Calculated properties

CsRbH2 (P4/mmm); PBEsol; elastic constant C13 -1.16 GPa; elastic constant C33 46.73 GPa; elastic constant C44 5.88 GPa; Poisson's ratio (Hill average) 0.201; longitudinal speed of sound in a polycrystal 2.792 km/s; transverse speed of sound in a polycrystal 1.708 km/s
As2 B5 P3 (R3m, No. 160); GFN1-xTB (tight binding); elastic constant C13 55.75 GPa; elastic constant C33 367.9 GPa; elastic constant C44 121.3 GPa; Poisson's ratio (Hill average) 0.174; Vickers hardness (empirical estimate) 20.13 GPa; longitudinal speed of sound in a polycrystal 9.219 km/s
Mo3 Ti1 (R-3m, No. 166); PBEsol; elastic constant C13 193.9 GPa; elastic constant C33 307.6 GPa; elastic constant C44 95.07 GPa; Drude plasma energy (mean over directions) 7.224 eV; Drude plasma energy (in the basal plane) 6.752 eV; Drude plasma energy (along c) 8.085 eV
Al4As3Sb (R3m); PBEsol; elastic constant C13 35.26 GPa; elastic constant C33 130.3 GPa; elastic constant C44 31.39 GPa; Poisson's ratio (Hill average) 0.270; Vickers hardness (empirical estimate) 5.429 GPa; longitudinal speed of sound in a polycrystal 5.437 km/s
GeSi9 (R3m); GFN1-xTB (tight binding); elastic constant C13 45.30 GPa; elastic constant C33 158.2 GPa; elastic constant C44 40.41 GPa; Poisson's ratio (Hill average) 0.269; Vickers hardness (empirical estimate) 6.853 GPa; longitudinal speed of sound in a polycrystal 7.678 km/s
Li1 O2 P1 (R-3m, No. 166); PBE; elastic constant C13 47.80 GPa; elastic constant C33 169.5 GPa; elastic constant C44 39.03 GPa; Poisson's ratio (Hill average) 0.285; longitudinal speed of sound in a polycrystal 7.834 km/s; transverse speed of sound in a polycrystal 4.294 km/s
ScAlO3 (R3c); PBEsol; elastic constant C13 99.41 GPa; elastic constant C33 251.0 GPa; elastic constant C44 104.1 GPa; Poisson's ratio (Hill average) 0.269; longitudinal speed of sound in a polycrystal 8.949 km/s; transverse speed of sound in a polycrystal 5.029 km/s [experimental value: ScAlO3 (perovskite, Pnma): longitudinal speed of sound = 10.08 km/s (isotropic aggregate value), transverse speed of sound = 5.72 km/s (isotropic aggregate)]
H1 Li4 P1 (I41/a, No. 88); PBE+D3; elastic constant C13 19.75 GPa; elastic constant C33 82.48 GPa; elastic constant C44 24.57 GPa; Poisson's ratio (Hill average) 0.301; longitudinal speed of sound in a polycrystal 6.705 km/s; transverse speed of sound in a polycrystal 3.579 km/s
ordered In0.5Ga0.5S (P-6m2, No. 187); optB88-vdW; elastic constant C13 11.00 GPa; elastic constant C33 32.01 GPa; elastic constant C44 10.25 GPa; Poisson's ratio (Hill average) 0.244
Br2 Cl1 In3 (P-6m2, No. 187); PBEsol; elastic constant C13 23.14 GPa; elastic constant C33 39.76 GPa; elastic constant C44 11.29 GPa
Ge1 Si4 Sn1 (P3m1, No. 156); r2SCAN; elastic constant C13 34.27 GPa; elastic constant C33 173.1 GPa; elastic constant C44 49.33 GPa; Poisson's ratio (Hill average) 0.215; Vickers hardness (empirical estimate) 8.349 GPa; longitudinal speed of sound in a polycrystal 6.430 km/s
ordered Mg0.5Zn0.5GeO3 (R3, No. 146); r2SCAN; elastic constant C13 91.91 GPa; elastic constant C33 293.9 GPa; elastic constant C44 61.71 GPa; Poisson's ratio (Hill average) 0.298; longitudinal speed of sound in a polycrystal 7.398 km/s; transverse speed of sound in a polycrystal 3.971 km/s
F4 Ga1 Tl1 (I-4m2, No. 119); PBEsol; elastic constant C13 18.12 GPa; elastic constant C33 24.66 GPa; elastic constant C44 9.95 GPa
Ge1 Hf1 N2 (P4/mmm, No. 123); revPBE; elastic constant C13 106.5 GPa; elastic constant C33 339.5 GPa; elastic constant C44 59.36 GPa; Poisson's ratio (Hill average) 0.303; longitudinal speed of sound in a polycrystal 5.534 km/s; transverse speed of sound in a polycrystal 2.939 km/s
TaNbC2 (P4/mmm); r2SCAN; elastic constant C13 161.5 GPa; elastic constant C33 661.1 GPa; elastic constant C44 176.7 GPa; Poisson's ratio (Hill average) 0.240; longitudinal speed of sound in a polycrystal 7.390 km/s; transverse speed of sound in a polycrystal 4.324 km/s
S2 Se3 Te1 Zn6 (P3m1, No. 156); PBEsol; elastic constant C13 38.92 GPa; elastic constant C33 123.6 GPa; elastic constant C44 24.51 GPa; Poisson's ratio (Hill average) 0.306; longitudinal speed of sound in a polycrystal 4.522 km/s; transverse speed of sound in a polycrystal 2.391 km/s